DFT results

HfZrNbN3 (space group I4mm, #107) by PBE (remark: doubtful: it includes the strain energy of another functional's geometry) -> E_f -1.6 eV atom⁻¹